## Cu Σ3(112) grain boundary with C at interstitial site 1 (4-fold supercell)
r2SCAN meta-GGA results
average segregation energy per defect: -0.713 eV
grain-boundary energy γGB: 0.496 J/m^2
excess volume Vex: 0.211 angstrom
specific GB resistivity γ: 0.2965 fΩ m²

## Ge hopping along O-Si⁴⁺-O at a Si(110)/SiO2 interface, model D (around 20: Si-O-Si 140° and 144°) at -5.0% strain
PET-MAD (a learned potential) results
E_final − E_initial for the jump: -0.124 eV
activation barrier Ea for the diffusion jump: 0.482 eV

## amorphous Ti0.50Si0.50 contact on Si (wide sample 10) with In in place of the Si atom at site 10 in the film (adjacent to 4 Ti and 3 Si)
HSE06+SOC (our DFT code) results
bulk-to-site segregation energy: -1.72 eV
change in electron barrier height (ΔΦB,n): -0.0469 eV

## C-doped a-Ti0.62(Si,Ge)0.38/Si0.5Ge0.5 contact sample 3 (dopant on Si site 1, plane 4, coordination: 2 Ge + 2 Si)
HSE06+SOC results
bulk-to-site segregation energy: 0.0517 eV
change in electron barrier height (ΔΦB,n): -0.0792 eV

## insertion SiCl2 + H3Si–SnH3 → H3Si–SiCl2–SnH3
CCSD(T) at the basis limit results
energy barrier of the insertion reaction: 59.07 kJ/mol
E(products) − E(reactants): -141.69 kJ/mol
attacker singlet/triplet gap: 229.32 kJ/mol

## S in a void of the film (site 1, with 1 Ti, 3 Ge and 3 Si as neighbours) at a contact of amorphous Ti0.50(Si,Ge)0.50 on Si0.5Ge0.5, wide sample 3
PET-MAD (a learned potential, unrelaxed) results
bulk-to-site segregation energy: 0.866 eV

## P-on-Si defect in atomic layer 3 (site 1, next to 4 Si atoms) of the Si/amorphous Co0.50Si0.50 junction, sample 1
PET-MAD (a learned potential, unrelaxed) results
bulk-to-site segregation energy: -0.16 eV

## O_ads on Pd/Pt(111) capped with one monolayer of Mo
PET-MAD (a learned potential) results
adsorption energy of atomic oxygen at 1/4 monolayer coverage: -5.39 eV
energy of adsorption of additional oxygen from 1/4 up to 1/2 monolayer coverage: -5.33 eV
differential Ead of O (θ from 1/2 to 1 ML): -4.64 eV
ω⊥ of adsorbed O at θ = 1/4 ML: 476 cm^-1

## Σ13(320) grain boundary in Rh with S at interstitial site 1, Si at the roomy substitutional site and P at the tight substitutional site
PET-MAD (a learned potential) results
average segregation energy per defect: -1.27 eV
grain-boundary energy γGB: -0.913 J/m^2
excess volume Vex: 1.72 angstrom

## C hopping along O-Si⁴⁺-O in amorphous SiO2, model C (around 33: Si-O-Si 126° and 155°)
PET-MAD (a learned potential) results
E_final − E_initial for the jump: 0.398 eV
activation barrier Ea for the diffusion jump: 3.03 eV

## interfacial Te migration in Si(001)/SiO2 at ε = -7.0% (model A, O–Si⁴⁺–O path around site 29, θ(Si–O–Si) = 148° and 165°)
PET-MAD (a learned potential) results
formation energy (reference: atom in c-Si): 1.79 eV
activation barrier Ea for the diffusion jump: 3.58 eV

## Ru (10-11) grain boundary with substitutional Cl at the tight site
LDA (SIESTA, unrelaxed, minimal basis) results
specific GB resistivity γ: 0.4385 fΩ m²